First-principles data

a-In–Ga–Zn–O with cation ratio In:Ga:Zn = 1:3:6, Ga atom (bonded to 4 O; 3.26 Å from the defect) at interstitial H (charge +1; as a hydroxyl; nearest metals Ga at 2.4 Å, Zn at 2.6 Å, Zn at 2.6 Å, Ga at 2.8 Å and Zn at 3.1 Å) by LAK on r2SCAN geometries (remark: such values missed their lab check; a learned potential made the glass) -> quadrupole coupling C_Q of ⁷¹Ga 13.2 MHz
Ga2O3 (amorphous), Ga atom (bonded to 4 O; 3.76 Å from the defect) at an O vacancy holding two H (charge 0; as two H on metals; the missing O was bonded to 3 Ga; nearest metals Ga at 1.8 Å, Ga at 1.9 Å, Ga at 2.0 Å, Ga at 2.8 Å and Ga at 3.2 Å) by DFT (r2SCAN) (remark: such values missed their lab check; a learned potential made the glass) -> quadrupole coupling C_Q of ⁷¹Ga 16.5 MHz, field-gradient asymmetry η 0.38
a-InGaO (In:Ga = 1:5), Ga atom (with a share of the trapped electrons; neighbours O at 1.95, 1.96, 1.97 and 2.01 Å; nearest metal Ga at 2.50 Å; 1.85 Å from the defect) at an O vacancy (charge 0; the missing O was bonded to 4 Ga; nearest metals Ga at 1.9 Å, Ga at 1.9 Å, Ga at 2.4 Å, Ga at 2.8 Å and Ga at 3.1 Å) by LAK on r2SCAN geometries (remark: such values missed their lab check; a learned potential made the glass; includes a lasting rearrangement of the glass) -> quadrupole coupling C_Q of ⁷¹Ga 23.5 MHz, field-gradient asymmetry η 0.24
amorphous Ga-Zn oxide (Ga:Zn = 1:2), Ga atom (bonded to 4 O and 1 H; to 4 O without the defect; 1.72 Å from the defect) at interstitial H (charge -1; as H on metal; nearest metals Zn at 1.7 Å, Ga at 1.7 Å, Ga at 2.7 Å, Zn at 2.8 Å and Zn at 3.1 Å) by HSE06 on r2SCAN geometries (remark: such values missed their lab check; a learned potential made the glass; usually not the lowest form at this charge) -> quadrupole coupling C_Q of ⁷¹Ga 9.5 MHz
a-In–Ga–Zn–O with cation ratio In:Ga:Zn = 1:4:1, Ga atom (bonded to 5 O; to 4 O without the defect; 3.77 Å from the defect) at interstitial H (charge -1; as H on metal; nearest metals Ga at 1.6 Å, Ga at 1.8 Å, Zn at 2.8 Å, Ga at 3.1 Å and In at 3.2 Å) by LAK on r2SCAN geometries (remark: such values missed their lab check; a learned potential made the glass; usually not the lowest form at this charge) -> quadrupole coupling C_Q of ⁷¹Ga -11.5 MHz
a-GaZnO (Ga:Zn = 1:1), Ga atom (bonded to 5 O at 1.88 to 1.97 Å), non-defective cell, melt-quench realization 8 by LAK on r2SCAN geometries (remark: such values missed their lab check; a learned potential made the glass) -> quadrupole coupling C_Q of ⁷¹Ga 14.2 MHz
a-In–Ga–Zn–O with cation ratio In:Ga:Zn = 3:1:1, Ga atom (neighbours O at 1.91, 1.96, 1.97, 1.98 and 2.18 Å; H at 1.76 Å; nearest metal Zn at 2.91 Å; 1.76 Å from the defect) at interstitial H (charge -1; as H on metal; nearest metals Ga at 1.8 Å, In at 1.9 Å, Zn at 3.0 Å, In at 3.4 Å and In at 3.4 Å) by HSE06 on r2SCAN geometries (remark: such values missed their lab check; a learned potential made the glass; usually not the lowest form at this charge) -> quadrupole coupling C_Q of ⁷¹Ga 12.8 MHz, field-gradient asymmetry η 0.34
amorphous Ga-Zn oxide (Ga:Zn = 5:1), Ga atom (bonded to 5 O; 3.35 Å from the defect) at an O vacancy holding one H (charge -1; as H on metal; the missing O was bonded to 3 Ga; nearest metals Ga at 1.8 Å, Ga at 1.8 Å, Ga at 2.5 Å, Ga at 3.4 Å and Ga at 3.7 Å) by DFT (r2SCAN) (remark: such values missed their lab check; a learned potential made the glass; metals trap two of the electrons) -> quadrupole coupling C_Q of ⁷¹Ga 20.4 MHz, field-gradient asymmetry η 0.36